Computed values

We ran r²SCAN on Ge on the Al site at the (101)[010] symmetric tilt grain boundary in θ-CuAl₂ (solute at its minimum-energy site, area per solute 0.92 nm²) (remark: a lower structure of the clean boundary exists) and found that its r_min(Ge–Cu) measured from the solute is 2.53 Å, its r_min(Ge–Al) measured from the solute is 2.55 Å, its Bader charge of solute Ge is -0.70 e and its Ge solute Voronoi volume is 16.0 Å3.
When Ge impurity in the Σ5 (001) twist GB of fcc Cu (solute at its minimum-energy site, area per solute 0.64 nm²) is calculated with r²SCAN, the r_min(Ge–Cu) measured from the solute is 2.36 Å, the Bader charge of solute Ge is -0.02 e and the Ge solute Voronoi volume is 12.6 Å3.